DFT results

Calculations on Ti3Ge in Pm-3n, cubic with LDA yield an electronic DOS in a window of about ±0.2 eV centered on the Fermi energy of 1.444 states/eV per atom, a G_Hill of 60.42 GPa, a Young's modulus E in the Hill approximation of 159.4 GPa, an elastic stiffness coefficient c11 of 249.6 GPa, an elastic stiffness coefficient c12 of 95.37 GPa and an elastic stiffness coefficient c44 of 51.28 GPa.
With r2SCAN, we obtain for TiTaNbAl in F-43m an electronic DOS in a window of about ±0.2 eV centered on the Fermi energy of 0.800 states/eV per atom, an average vF of 3.294 10⁵ m/s, a G_Hill of 52.11 GPa, a Young's modulus E in the Hill approximation of 141.0 GPa, an elastic stiffness coefficient c11 of 206.4 GPa and an elastic stiffness coefficient c12 of 136.8 GPa.
With r2SCAN, we obtain for SrNi2Si2 in I4/mmm, tetragonal an electronic DOS in a window of about ±0.2 eV centered on the Fermi energy of 0.560 states/eV per atom.
With r2SCAN+SOC, we obtain for Zr4PtGe in I422, tetragonal an electronic DOS in a window of about ±0.2 eV centered on the Fermi energy of 0.989 states/eV per atom.
Calculations on NiLiZn5 in P4/mmm, tetragonal with mBEEF yield an electronic DOS in a window of about ±0.2 eV centered on the Fermi energy of 0.351 states/eV per atom.
Calculations on HfZrS3Te in P3m1, trigonal with r2SCAN+rVV10 yield an electronic DOS in a window of about ±0.2 eV centered on the Fermi energy of 0.235 states/eV per atom.
Calculations on Nb4PdAg in Cmmm, orthorhombic with WC yield an electronic DOS in a window of about ±0.2 eV centered on the Fermi energy of 0.585 states/eV per atom.
With BEEF-vdW, we obtain for In5Ga in C2/m, monoclinic an electronic DOS in a window of about ±0.2 eV centered on the Fermi energy of 0.406 states/eV per atom.
With MS-B86bl, we obtain for RhIr2Mg3 in P4/mmm, tetragonal an electronic DOS in a window of about ±0.2 eV centered on the Fermi energy of 0.757 states/eV per atom.
Calculations on ZrTi2O in Cmmm, orthorhombic with LDA yield an electronic DOS in a window of about ±0.2 eV centered on the Fermi energy of 0.625 states/eV per atom and an average vF of 3.078 10⁵ m/s.
Calculations on ScHfAl in P4/nmm, tetragonal (lattice fixed to that of ScHfSn) with PBEsol yield an electronic DOS in a window of about ±0.2 eV centered on the Fermi energy of 0.928 states/eV per atom, a direction-averaged Drude plasma frequency of 2.762 eV, a Drude plasma frequency for light polarized in the basal plane of 2.996 eV, an intraband plasma frequency ωp (E ∥ c) of 2.221 eV, a mean ρ0 × λ over crystal directions of 18.32 10⁻¹⁶ Ω m² and a (ρλ)_ab of 16.03 10⁻¹⁶ Ω m².
Calculations on TiNb2CN2 in I4/mmm with WC yield an electronic DOS in a window of about ±0.2 eV centered on the Fermi energy of 0.352 states/eV per atom.
Calculations on Cu2Al3 in P-3m1, trigonal with r2SCAN yield an electronic DOS in a window of about ±0.2 eV centered on the Fermi energy of 0.208 states/eV per atom, a direction-averaged Drude plasma frequency of 6.196 eV, a Drude plasma frequency for light polarized in the basal plane of 6.392 eV, an intraband plasma frequency ωp (E ∥ c) of 5.783 eV, a mean ρ0 × λ over crystal directions of 13.95 10⁻¹⁶ Ω m² and a (ρλ)_ab of 13.31 10⁻¹⁶ Ω m².
Calculations on Au2C in P63/mmc, hexagonal (lattice fixed to that of Au2B) with MS-B86bl yield an electronic DOS in a window of about ±0.2 eV centered on the Fermi energy of 0.376 states/eV per atom.
With revTPSS, we obtain for LiCu3 in Pmm2, orthorhombic (lattice fixed to that of PdCu3) an electronic DOS in a window of about ±0.2 eV centered on the Fermi energy of 0.314 states/eV per atom.
With WC, we obtain for CaAgZnAl2 in Imm2, orthorhombic an electronic DOS in a window of about ±0.2 eV centered on the Fermi energy of 0.457 states/eV per atom.
With PBEsol, we obtain for TaRhNiCu in I-4m2, tetragonal an electronic DOS in a window of about ±0.2 eV centered on the Fermi energy of 0.453 states/eV per atom, an average vF of 4.691 10⁵ m/s, a G_Hill of 90.81 GPa, a Young's modulus E in the Hill approximation of 242.2 GPa, an elastic stiffness coefficient c11 of 299.7 GPa and an elastic stiffness coefficient c12 of 207.7 GPa.
With LDA (VWN), we obtain for CoPt8 in I4/mmm, tetragonal an electronic DOS in a window of about ±0.2 eV centered on the Fermi energy of 1.466 states/eV per atom, a spin polarisation in the vicinity of the Fermi level of -34.95 % and a max. atomic spin moment ms of 2.086 Bohr magnetons.
With optB88-vdW, we obtain for dinickel boride (Ni2B) in I4/mcm, tetragonal ((001) plane strained biaxially by +2%, remaining dimensions unchanged) an electronic DOS in a window of about ±0.2 eV centered on the Fermi energy of 0.660 states/eV per atom.
With LDA (VWN)+SOC, we obtain for 2H-NbS2 in P63/mmc (-1.2% biaxial strain in the (0001) plane) an electronic DOS in a window of about ±0.2 eV centered on the Fermi energy of 0.867 states/eV per atom.
Calculations on WNbGe2 in P-6m2, hexagonal with HSE06 yield an electronic DOS in a window of about ±0.2 eV centered on the Fermi energy of 0.493 states/eV per atom and an average vF of 4.601 10⁵ m/s.
Calculations on Sn4CdTe5 in I4/m, tetragonal with r2SCAN yield an electronic DOS in a window of about ±0.2 eV centered on the Fermi energy of 0.105 states/eV per atom, a G_Hill of 24.50 GPa, a Young's modulus E in the Hill approximation of 62.14 GPa, a Voigt-Reuss-Hill Poisson ratio ν_VRH of 0.268, a longitudinal wave speed cL in a polycrystal of 3.457 km s⁻¹ and a transverse wave speed cT in a polycrystalline solid of 1.945 km s⁻¹.
Calculations on TiCu4Al in Cmmm, orthorhombic with r2SCAN yield an electronic DOS in a window of about ±0.2 eV centered on the Fermi energy of 0.289 states/eV per atom.
With HISS, we obtain for Zr2Ti2C3 in R-3m, rhombohedral an electronic DOS in a window of about ±0.2 eV centered on the Fermi energy of 0.570 states/eV per atom.
With LDA, we obtain for AuInTe4 in C2/m, monoclinic an electronic DOS in a window of about ±0.2 eV centered on the Fermi energy of 0.528 states/eV per atom.
Calculations on MoNiGa in I4mm with optPBE-vdW yield an electronic DOS in a window of about ±0.2 eV centered on the Fermi energy of 0.690 states/eV per atom, an average vF of 3.652 10⁵ m/s, a direction-averaged Drude plasma frequency of 4.854 eV, a Drude plasma frequency for light polarized in the basal plane of 5.213 eV, an intraband plasma frequency ωp (E ∥ c) of 4.041 eV and a mean ρ0 × λ over crystal directions of 9.705 10⁻¹⁶ Ω m².
Calculations on Pb2Si3 in C2/m, monoclinic (lattice fixed to that of Sn2Si3) with optPBE-vdW yield an electronic DOS in a window of about ±0.2 eV centered on the Fermi energy of 0.088 states/eV per atom.
Calculations on ScZrTi2As2 in I4mm, tetragonal (lattice fixed to that of ScZrTi2Sb2) with LDA yield an electronic DOS in a window of about ±0.2 eV centered on the Fermi energy of 0.835 states/eV per atom.
Calculations on SrGaSi in Pmmm, orthorhombic with rVV10 yield an electronic DOS in a window of about ±0.2 eV centered on the Fermi energy of 0.389 states/eV per atom.
With WC, we obtain for BaCdPb in P63/mmc, hexagonal (remark: doubtful: it relaxed to a cell whose proportions differ from the given one's by over 8%) an electronic DOS in a window of about ±0.2 eV centered on the Fermi energy of 0.220 states/eV per atom.
With revTPSS, we obtain for Fe2CoSn in F-43m an electronic DOS in a window of about ±0.2 eV centered on the Fermi energy of 0.682 states/eV per atom, an average vF of 3.327 10⁵ m/s, a spin polarisation in the vicinity of the Fermi level of -25.88 % and a max. atomic spin moment ms of 2.697 Bohr magnetons.
Calculations on hafnium(IV) telluride (HfTe2) in R-3m, rhombohedral with SG4 yield an electronic DOS in a window of about ±0.2 eV centered on the Fermi energy of 0.258 states/eV per atom and an average vF of 4.630 10⁵ m/s.